Calculated properties

With HSE06+BSE, we obtain for cubic perovskite strontium metasilicate (-1% biaxial strain in the (001) plane) an index of refraction at 589 nm (excitons included) of 1.976. In the lab, unstrained SrSiO3 (monoclinic) shows a refractive index of 1.637 (at 589 nm, larger of two listed indices).

With G0W0+BSE, we obtain for Ga2Hf2O7 (C2/m) an index of refraction at 589 nm (excitons included) of 1.994.

Calculations on ZnTl2CdF6 (P4/mmm) (at 3 GPa) with HSE06+BSE yield an index of refraction at 589 nm (excitons included) of 1.937.

Calculations on LaOBr (P4/nmm) with HSE06+BSE yield an index of refraction at 589 nm (excitons included) of 2.125. Experimentally, LaOBr (tetragonal, P4/nmm) has a refractive index of 2 (Tb- or Tm-doped phosphor).